formula & space group & case & functional & remark & result & measured \\
\hline
Ta₂SrBa₃O₉ & P3̄m1 & - & HSE06 & - & lowest zone-center optical phonon frequency (negative if imaginary) -93.49 cm^-1 & - \\
CaTa₂O₆ (calcium metatantalate) & P3̄1m & - & LDA & - & elastic Debye temperature θ_D 401.8 K & - \\
ZrCo₂Ge₂ & I4/mmm & +0.8% biaxial strain in the (110) plane & PET-OMat-S (machine-learned potential) & - & lowest zone-center optical phonon frequency (negative if imaginary) 123.7 cm^-1 & - \\
Na2PbCdCl6 & R3 & +1% uniaxial strain along [1-100] & SevenNet-l3i5 (machine-learned potential) & - & strain energy per atom 0.177 meV/atom; uniaxial stress σ (positive in tension) 0.204 GPa & - \\
YTeO & Cmce & - & SG4 & - & mean density of states in a window of roughly ±0.4 eV centred on E_F 0.209 states/eV per atom & - \\
ordered AlP₀.₅As₀.₅ & P2₁/m & - & HSE06 & - & calculated minimum direct energy gap 1.022 eV & - \\
KBO₂ (potassium metaborate) & I4̄2d & - & SOGGA & - & formation enthalpy -2.13 eV atom⁻¹ & KBO2 (R-3c): formation enthalpy = -981.6 kJ/mol, or -2.543 eV/atom (298.15 K) \\
Ba3SrGa4Si4 & P-6m2 & -1.5% uniaxial strain along [0001] & PBEsol & doubtful & lattice constant a 8.426 Å; minimum distance from Ga to its nearest neighbors 2.421 Å; maximum distance from Ga to its first-shell neighbors 2.445 Å & - \\
Ni₂CuSi & P4/mmm & - & HSE06 & doubtful: it includes the strain energy of another functional's geometry & formation enthalpy -0.30 eV atom⁻¹ & - \\
NiLaGe & I4₁md & on the lattice of LaIrGe & r2SCAN & - & mean density of states in a window of roughly ±0.2 eV centred on E_F 0.811 states/eV per atom; orientationally averaged unscreened plasma frequency 2.680 eV; intraband plasma energy for polarisation parallel to the basal plane 2.902 eV; ħω_p,c 2.167 eV; ρ_0λ averaged over transport directions 19.33 10⁻¹⁶ Ω m²; product of resistivity and electron mean free path in the ab plane 15.69 10⁻¹⁶ Ω m² & - \\
Co₂MoB₂ & I4/mmm & - & r2SCAN & - & phonon-limited basal-plane resistivity at 300 K 32.13 uOhm cm; e-ph resistivity at 300 K (I ∥ c) 11.14 uOhm cm; λ 0.477; conduction-electron mean free path at 300 K 4.374 nm & - \\
In3Al2P4Sb & R3m & - & HSE06 & - & calculated E_gap 0.26 eV & - \\
TaTlCs₂Se₄ & I4̄2m & - & r2SCAN & - & atomic volume 37.8 Å^3/atom & - \\
Y₂TeSeF₂ & C2/m & +1% biaxial strain in the (010) plane & LDA & - & strain energy per atom 2.010 meV/atom; average in-plane normal stress (+ tensile, − compressive) 1.450 GPa & - \\
layered MoLiO₂ & R3̄m & at 4 GPa & r2SCAN & - & volume change -2.134 % & - \\
ordered Hf₀.₂Zr₀.₈ & I4/m & - & LDA & - & mean density of states in a window of roughly ±0.2 eV centred on E_F 1.386 states/eV per atom & - \\